{"compound": "triclinic SnSi2P3", "space_group": "P1, no. 1", "method": "SevenNet-0 (machine-learned potential)", "remark": "doubtful: it includes the strain energy of another functional's geometry", "ΔH_mix relative to SnP (R3m) and SiP (R3m) [meV atom⁻¹]": 35.77}
{"compound": "monoclinic Sn5SiP6", "space_group": "Cm, no. 8", "method": "HSE06 hybrid DFT", "remark": "doubtful: it includes the strain energy of another functional's geometry", "ΔH_mix relative to SnP (R3m) and SiP (R3m) [meV atom⁻¹]": 19.35}